Simulation summary

r2SCAN with HSE06 band edges gives Al at the Zn position in trigonal ordered Ba0.5Sr0.5ZnOSe (P3m1, #156) (site 1c at 2/3 1/3 0.77, in the growth that favours it most) a defect formation enthalpy with the Fermi energy at midgap of 2.02 eV.